formula; symmetry; system; method; remark; result; measured
monoclinic CH₇P₇O₄; No. 7; (100) plane strained biaxially by +1%; rVV10; doubtful; directionally averaged hole effective mass (harmonic mean) 1.187 m0; -
tetragonal Ca₂Ni₁₁PdV₂; No. 139; under 6 GPa; r2SCAN; -; density of states within about 0.4 eV of the Fermi energy 0.795 states/eV per atom; -
La2CoCrO6; R-3; -; PBEsol; -; enthalpy of formation -2.59 eV per atom; -
TlCuTiS3; P21/m; -; PET-OMAD-S (machine-learned potential); -; average volume per atom 19.8 Å^3/atom; -
monoclinic Ga₂Li₂S₃Te; No. 5; -; HSE06; -; calculated band gap 3.53 eV; -
MnBAsO; Pmc21; -; PBEsol+U; -; largest single-site spin moment (m_max) 4.203 μB; -
rhombohedral KLuTe₂; No. 166; -; LDA; -; directionally averaged hole effective mass (harmonic mean) 0.277 m0; -
IrCo7; Fm-3m; -; SevenNet-0 (machine-learned potential); -; enthalpy of formation 0.03 eV per atom; -
rhombohedral CoF₆Fe; No. 148; -; r2SCAN; -; average volume per atom 12.5 Å^3/atom; -
tetragonal CaO₃Ti; No. 127; -; LDA; -; directionally averaged hole effective mass (harmonic mean) 1.089 m0; -
Pb3Cd2Se5; R-3m; +2% uniaxial strain along [11-20]; HSE06; -; average volume per atom 26.8 Å^3/atom; -
triclinic C₄H₆Cl₁₀Ge₄; No. 2; uniaxial strain ∥ [010]: +1%; LDA; -; average volume per atom 17.4 Å^3/atom; -
hexagonal GaHf₄N₂Tl; No. 187; -; HSE06; doubtful: it includes the strain energy of another functional's geometry; enthalpy of formation -1.13 eV per atom; -
monoclinic GeO₅Sc₂; No. 15; uniaxial strain ∥ [010]: +1%; r2SCAN; -; "lowest optical-branch frequency at the BZ center (negative for an imaginary mode) 99.43 cm⁻¹; ε∞ (isotropic average) 3.672; isotropically averaged refractive index n(λ → ∞) 1.916"; -
tetragonal FNbO₃Tl₂; No. 107; uniaxial [100] strain of -1.5%, laterally clamped; PBEsol; -; "elastic strain energy 2.382 meV per atom; uniaxial stress (+ tensile, − compressive) -2.607 GPa"; -
β-InSe; -; (0001) plane strained biaxially by -2%; r2SCAN+D3(BJ); -; average volume per atom 28.9 Å^3/atom; -
trigonal CFe₆N₂; No. 162; -; OFR2; doubtful: it includes the strain energy of another functional's geometry; enthalpy of formation -0.05 eV per atom; -
cubic CoLi₇; No. 225; -; PET-OMat-S (machine-learned potential); not the ground state; enthalpy of formation 0.18 eV per atom; -
cubic AlPtTa₆; No. 200; -; MACE-MPA-0 (machine-learned potential); -; bulk modulus 200 GPa; -
cotunnite HfO₂; -; -; PBEsol; -; calculated Eg^dir 3.339 eV; HfO2 (phase not stated): smallest direct gap = 5.9 eV
K4CdAsP; R3m; -; r2SCAN; -; "D_calc 2.386 g cm⁻³; mean nearest-neighbor separation 2.949 Å; length of lattice vector a 5.734 Å; c 27.47 Å; average Cd-site bond length (2 nearest neighbors) 2.442 Å"; -
cubic Cu₅La; No. 216; -; vdW-DF-C09; -; average volume per atom 14.5 Å^3/atom; -
LiInC; P63/mmc; -; LDA (VWN); -; electron effective mass m* 0.06 m0; -
monoclinic As₂SbSc₄Se; No. 10; -; r2SCAN; -; "distance from arsenic to the closest atom in its first coordination shell 2.717 Å; longest As–X distance (X = first-shell neighbor) 2.752 Å"; -